Computed values

When BaCaMg2Pd (P4/mmm) is calculated with r²SCAN, the field gradient Vzz (Mg) is -3.17 ×10²¹ V/m², the field gradient's asymmetry (Mg) is 0.12, the quadrupole coupling size (Mg) is 15.3 MHz and the highest NQR line (Mg) is 4.56 MHz.

When Li4Am(BO3)2 (P4_2/mnm) is calculated with r²SCAN shifted to the HSE06 gap, the refractive index at long wavelengths is 2.87 and the refractive index at 589 nm is 1.37.

When the Va_{In}⁰ defect in In4AsP3 (P-43m) (In-rich) is calculated with r²SCAN+rVV10 (remark: ends as As on In's site beside a vacancy of As), the change of net moment is 0.9 μB.

We ran r²SCAN on Na2ZrSe3 (C2/m) and found that its hole polaron mass is 1.0 m_e.

We ran HSE on the Va_{Te} defect in Pb3SnTe4 (P4/mmm) (site 1d at 0.5 0.5 0.5) (remark: further charges may be stable) and found that its transition level above valence band (+2/0) is 0.34 eV and its transition level below conduction band (+2/0) is 0.31 eV.

When the O_{Bi} defect in La3Cu3Bi4 (I-43d) is calculated with HSE, the transition level above valence band (+1/0) is 0.08 eV and the transition level below conduction band (+1/0) is 0.45 eV.

When IrCuZn (C2/m) is calculated with r²SCAN, the field gradient Vzz (Ir) is -9.38 ×10²¹ V/m², the field gradient's asymmetry (Ir) is 0.74, the quadrupole coupling size (Ir) is 185 MHz and the highest NQR line (Ir) is 101 MHz.

We ran r²SCAN + SOC on MnPd7Sb2Te2 (I4/mmm) and found that its orbital moments (spins along c, Mn) is 0.017 μB and its orbital moments (spins along [110], Mn) is 0.013 μB.

We ran r²SCAN shifted to the HSE06 gap on SrCrAtO6 (P312) and found that its refractive index at 589 nm is 1.29.

When La2RhAl4Ge2 (I4/mmm) is calculated with r²SCAN, the formation energy is -0.8 eV/atom.

We ran r²SCAN on Mg2Hf2Pt3 (R-3m) and found that its quadrupole coupling size (Hf) is 2156 MHz.

When CoPd6Pt (C2/m) is calculated with r²SCAN + SOC, the magnetic anisotropy constant is 1.38 MJ/m³, the magnetic anisotropy energy is 1.0 meV per magnetic atom, the magnetic anisotropy field is 7.6 T, the magnetic hardness parameter is 2.88 and the bound on the energy product is 41 kJ/m³.